DFT results

Compound	Space group	System	Functional	Near-Fermi-level density of states (DOS, window half-width ≈ 0.2 eV) [states/eV per atom]	E_strain [meV per atom]	σ_uniaxial (tensile > 0) [GPa]
SrHgSn	P63mc	+2% [0001] uniaxial strain, lateral dimensions fixed	HSE	0.096	1.171	0.559